Calculated properties

Q: What does HSE06+D3 give for Cl (chlorine) (Pbca, orthorhombic) (P = 8 GPa)?
A: The electron effective mass m* is 0.93 m_0.

Q: What does r2SCAN+D3(BJ) give for InAlTeSe2 (Cm)?
A: The electron effective mass m* is 0.19 m_0.

Q: What does DFT (LDA) give for Ca4ZnO5 (I4)?
A: The electron effective mass m* is 0.39 m_0.

Q: What does DFT-r2SCAN give for MgVO2 (C2/m)?
A: The electron effective mass m* is 1.20 m_0.

Task: estimate the rev-vdW-DF2 result for Al2Se5 (C2/m) (at 3 GPa).
Answer: electron effective mass m* 0.22 m_0

Q: What does r2SCAN+D3(BJ) give for C8H18N2S4 (C2/m, monoclinic)?
A: The electron effective mass m* is 1.55 m_0.

Q: What does DFT (LDA) give for Ag2BiSbO4 (C2, monoclinic) (remark: doubtful: it relaxed to a cell whose proportions differ from the given one's by over 8%)?
A: The electron effective mass m* is 0.61 m_0.

Q: What does DFT-PBEsol give for YAgSeTe (R-3m)?
A: The electron effective mass m* is 0.57 m_0.

Q: What does DFT-PBEsol give for sodium tin sulfide (Na6SnS4) (P63mc, hexagonal)?
A: The electron effective mass m* is 0.43 m_0.

Task: estimate the DFT (LDA) result for Sc2Se3 (Fddd) (+1.5% uniaxial strain along [001]) (remark: doubtful).
Answer: electron effective mass m* 0.42 m_0

Task: estimate the DFT-PBEsol result for GaB4As3PSb (P1, triclinic) ((100) biaxial strain, ε_∥ = +2%, ε_⊥ = 0).
Answer: electron effective mass m* 0.30 m_0

Q: What does DFT-HSE06 give for zinc-blende GaN (F-43m) (+1.6% uniaxial strain along [110])?
A: The electron effective mass m* is 0.19 m_0.
In experiments on unstrained GaN (zincblende, F-43m), the electron mass is 0.15 m_e (band edge).

Task: estimate the DFT-HSE06 result for CoTeBr (P3m1).
Answer: electron effective mass m* 1.93 m_0

Task: estimate the GLLB-SC result for Mg3Cd3S4Se2 (P3m1, trigonal) (biaxial ε_∥ = +1.5%, (0001) plane).
Answer: electron effective mass m* 0.23 m_0

Task: estimate the DFT-PBEsol result for Mg5PbSSe5 (R3).
Answer: electron effective mass m* 0.29 m_0

Task: estimate the PBEsol+D3(BJ) result for C8H6S2 (P21/c, monoclinic) (under uniaxial strain of -1.5% in the [001] direction).
Answer: electron effective mass m* 3.08 m_0

Q: What does DFT-HSE06 give for lithium niobium ruthenium silicide (LiNbRuSi) (F-43m, cubic)?
A: The electron effective mass m* is 0.32 m_0.

Task: estimate the DFT-PBEsol result for Li2TlGaSe4 (I-42m).
Answer: electron effective mass m* 0.13 m_0

Task: estimate the DFT-r2SCAN result for TiSSe (I212121, orthorhombic).
Answer: electron effective mass m* 1.22 m_0

Q: What does DFT-HSE06 give for ScCsTe2O8 (P-3m1, trigonal)?
A: The electron effective mass m* is 0.57 m_0.

Task: estimate the DFT-r2SCAN result for Na3Ba3Sb2Bi (P-62m, hexagonal).
Answer: electron effective mass m* 0.24 m_0

Q: What does rev-vdW-DF2 give for B2S2O9 (C2, monoclinic) (P = 3 GPa)?
A: The electron effective mass m* is 0.68 m_0.

Q: What does HISS give for C12H9NOS2 (P21/c, monoclinic) (P = 1 GPa)?
A: The electron effective mass m* is 3.22 m_0.

Task: estimate the TASK result for cesium yttrium mercury selenide (CsYHgSe3) (Cmcm, orthorhombic) (under uniaxial strain of +1.5% in the [010] direction).
Answer: electron effective mass m* 0.39 m_0